## intermetallic Ru3Co (space group P-6m2)
PBE results
remark: doubtful
average volume per atom: 13.1 Å³ per atom

## Al2PAs (space group R3m)
PBE0@PBE results
calculated smallest valence-to-conduction band gap at the same k-point: 3.649 eV

## TaW3 (space group Pm-3n), -2% biaxial strain in the (110) plane
r2SCAN results
electronic density of states near the Fermi level (within about 0.2 eV): 0.622 states/eV per atom

## TiSiC2 (space group R3m), (0001) biaxial strain, ε = +2%
PBEsol results
remark: doubtful
conduction-band effective mass: 0.97 mₑ